DFT results

When a Zn atom (neighbours O at 1.84, 1.93 and 1.95 Å; nearest metal In at 3.05 Å; 2.24 Å from the defect) at an O vacancy (charge +2; the missing O was bonded to 2 In, 1 Ga and 1 Zn; nearest metals Zn at 2.2 Å, In at 2.5 Å, In at 2.6 Å, Ga at 3.0 Å and Ga at 3.3 Å) in amorphous InGaZnO4 with a low mass density of 5.53 g cm⁻³ is calculated with HSE06 on r2SCAN geometries (remark: such values missed their lab check; a learned potential made the glass; includes a lasting rearrangement of the glass), the quadrupole coupling C_Q of ⁶⁷Zn is 48.5 MHz and the field-gradient asymmetry η is 0.64.

We ran r2SCAN+rVV10 on the etch step (*O)3SiF + H2S(g) → (*O)2SiF(SH) + *OH (H2S breaking the Si-O back bond) on amorphous SiO2 with 4.1 OH per nm² (at the Si that starts bonded to F at 1.58, O at 1.60, O at 1.61 and O at 1.63 Å, whose 1.63 Å bond breaks, 1.45 nm² cell) (remark: one patch of a glass that a learned potential made; one site of one small amorphous model; the reference surface relaxed to a lower form; the surface is metastable, as it has a lower form) and found that its calculated gap of the thin slab with its surface states (before the step) is 6.22 eV, its calculated gap of the thin slab with its surface states (at the transition state) is 5.09 eV and its calculated gap of the thin slab with its surface states (with the products adsorbed) is 5.81 eV.